DFT results

Within PBEsol+DMFT, substitutional zirconium on the tantalum site in TaMn₄Al₃ (space group P4/mmm) (substitution level 1/4) is found to have a largest long-lived d-shell local moment in the paramagnetic state of 2.584 μB and a maximum short-time (τ = 0) d-shell moment of 2.966 μB.
Zr₈Cu₂GaPd (space group P422) was studied in PBEsol+DMFT, where its largest long-lived d-shell local moment in the paramagnetic state equals 0.009 μB, its maximum short-time (τ = 0) d-shell moment equals 0.800 μB and its effective mass enhancement equals 1.001.
TiAlBrCl5 (space group P1) was studied in PBEsol+DMFT, where its largest long-lived d-shell local moment in the paramagnetic state equals 0.996 μB and its maximum short-time (τ = 0) d-shell moment equals 1.397 μB.
Within PBEsol+DMFT, a neutral gallium-on-manganese antisite defect (11-fold site) in Mn₃Ga₄ (space group R3̄m) (simulation box of 28 atoms) is found to have a largest long-lived d-shell local moment in the paramagnetic state of 2.737 μB and a maximum short-time (τ = 0) d-shell moment of 3.066 μB.
Fe₃GaSi₂ (space group P6/mmm) was studied in PBEsol+DMFT, where its largest long-lived d-shell local moment in the paramagnetic state equals 1.061 μB and its maximum short-time (τ = 0) d-shell moment equals 1.927 μB.
Al substituting for Co in CoPdNi2 (space group P4/mmm) (1 in 8) was studied in PBEsol+DMFT, where its largest long-lived d-shell local moment in the paramagnetic state equals 1.398 μB and its maximum short-time (τ = 0) d-shell moment equals 1.804 μB.
Substitutional zinc on the nickel site in Ir₇Ni (space group Fm3̄m) (substitution level 1/4) was studied in PBEsol+DMFT, where its largest long-lived d-shell local moment in the paramagnetic state equals 0.378 μB and its maximum short-time (τ = 0) d-shell moment equals 1.085 μB.
Within PBEsol+DMFT, Fe₅Co₂Pd₂Ni (space group P4/mmm) is found to have a largest long-lived d-shell local moment in the paramagnetic state of 2.681 μB and a maximum short-time (τ = 0) d-shell moment of 2.852 μB.
Within PBEsol+DMFT, the (100) surface of ScFeSi (space group P4/nmm) (11.7 Å film) is found to have a largest long-lived d-shell local moment in the paramagnetic state of 0.900 μB, a maximum short-time (τ = 0) d-shell moment of 1.875 μB and an effective mass enhancement of 1.527.
Within PBEsol+DMFT, BaYCuNiO5 (space group P4mm) is found to have a largest long-lived d-shell local moment in the paramagnetic state of 1.029 μB and a maximum short-time (τ = 0) d-shell moment of 1.530 μB.
Rh2In2Sn (space group P-3m1) was studied in PBEsol+DMFT, where its largest long-lived d-shell local moment in the paramagnetic state equals 0.000 μB, its maximum short-time (τ = 0) d-shell moment equals 1.131 μB and its effective mass enhancement equals 1.076.
Within PBEsol+DMFT, La₂FeIr₄Ge₃ (space group P4̄m2) (remark: not the ground state) is found to have a largest long-lived d-shell local moment in the paramagnetic state of 2.333 μB and a maximum short-time (τ = 0) d-shell moment of 2.634 μB.
Within PBEsol+DMFT, the (1 0 0) facet of FeCo₂Pt (space group I4̄m2) (5.4 Å thick) is found to have a largest long-lived d-shell local moment in the paramagnetic state of 2.820 μB and a maximum short-time (τ = 0) d-shell moment of 2.953 μB.
Within PBEsol+DMFT, substitutional palladium on the nickel site in NiCo₂Ge₂ (space group P6̄m2) (substitution level 1/6) (remark: not the ground state) is found to have a largest long-lived d-shell local moment in the paramagnetic state of 0.497 μB and a maximum short-time (τ = 0) d-shell moment of 1.492 μB.
Within PBEsol+DMFT, Ti₂NiAs (space group P2₁/m) is found to have a largest long-lived d-shell local moment in the paramagnetic state of 0.189 μB, a maximum short-time (τ = 0) d-shell moment of 1.650 μB and an effective mass enhancement of 1.238.
Within PBEsol+DMFT, NiAgPd2In (space group Cm) is found to have a largest long-lived d-shell local moment in the paramagnetic state of 0.879 μB and a maximum short-time (τ = 0) d-shell moment of 1.047 μB.